Si(110) surface with all other sites capped by H, band of the Si-H stretch of SiH bonded to two Cl and Ge (one mode per cell) at the reacting site after the step SiH2Cl2(g) → SiHCl2* + H* (at two bonded surface atoms (bare Ge and bare Ge)), cell area 1.3 nm²
functional: rev-vdW-DF2
remark: the product may have lower forms
mean length of the bonds involved in the stretch: 1.487 Å

α-cristobalite SiO₂(101) surface with 4.9 single silanol groups per nm², band of the C-C stretch of CH3 bonded to C (mixed with the wag of CH2 bonded to C and Si; one mode per cell) at the reacting site after the step O-H* + Si(nPr)Cl3 → O-Si(nPr)Cl2* + HCl, cell area 1.6 nm²
functional: rev-vdW-DF2
remark: the product may have lower forms
mean length of the bonds involved in the stretch: 1.528 Å